Calculated properties

r2SCAN predicts that PdPtIn2 (space group P4/mmm) has a lightness in the CIE L*a*b* color space of 76, a CIELAB a* (+ red, − green) of -1, a CIELAB b* of 3 and a metric chroma C*ab of 3.
r2SCAN gives K5InO4 (space group Pmmn) a me* of 0.45 m_0.
r2SCAN predicts that Y2Pd4Ga3Sn (space group P-4m2) has a cell volume per atom of 19 Å³ per atom.
r²SCAN+U predicts that Sc2Ti4O9 (space group Cc) has an E_hull of 24 meV/atom and a crystal density of 4.23 g/cm^3.
r²SCAN+U+rVV10 gives K3Mo2Cl9 (space group P6_3/m) (remark: elastically unstable) a single-crystal elastic constant C11 of 29.5 GPa, a single-crystal elastic constant C12 of 15.0 GPa, a single-crystal elastic constant C13 of 8.3 GPa, a single-crystal elastic constant C33 of 26.9 GPa and a single-crystal elastic constant C44 of -3.8 GPa.
r2SCAN predicts that Ba8Al3 (space group P-1) has a formation energy from the elements of -0.1 eV/atom.
r²SCAN+rVV10 predicts that BaSc2Bi2O (space group P4/mmm) has a mean imaginary part of the interband dielectric function from 800 to 2500 nm of 9.7.
r2SCAN predicts that TaNbRu2Sb2 (space group Pm) has an out-of-plane hole effective mass (⊥ ab) of 0.71 m_0, a b-axis hole mass mh,b of 0.72 m_0 and a hole eff. mass (a direction) of 0.72 m_0.